{"formula": "Sr2Os3B5", "sg": "C2", "xc": "r2SCAN", "density [g/cm³]": 9.33, "energy above competing phases [meV/atom]": 296, "cohesive energy [eV/atom]": 5.98, "states at Fermi level [per eV per atom]": 0.30}
{"formula": "rhombohedral Cd2P2Se6", "sg": "R-3", "xc": "HSE06", "computed least direct gap [eV]": 2.43}
{"formula": "tetragonal CuGaGeS4", "sg": "I-4", "xc": "r2SCAN", "volume [Å³ per atom]": 20.1}
{"formula": "monoclinic potassium bismuth iron oxide (KBiFe2O5)", "sg": "C2/c", "xc": "r2SCAN+U", "largest atomic moment [μB]": 3.68, "magnetisation [T]": 0.00, "lead of parallel spins over the best other order [meV per magnetic atom]": -278}
{"formula": "monoclinic lutetium tin telluride (Lu2SnTe4)", "sg": "C2/m", "xc": "r2SCAN+rVV10", "formation energy [eV per atom]": -1.14}
{"formula": "KPbO2", "sg": "R-3m", "xc": "r2SCAN+rVV10", "density [g/cm³]": 6.87, "energy above competing phases [meV/atom]": 127, "cohesive energy [eV/atom]": 3.70, "states at Fermi level [per eV per atom]": 0.49}
{"formula": "hexagonal Hf-Ta-Ir compound Hf3Ta2Ir3", "sg": "P63/mcm", "xc": "r2SCAN", "computed band gap [eV]": 0.00}
{"formula": "monoclinic thallium aluminum iodide (TlAlI4)", "sg": "P21", "xc": "PBE", "density [g/cm³]": 3.87, "energy above competing phases [meV/atom]": -53, "cohesive energy [eV/atom]": 2.51}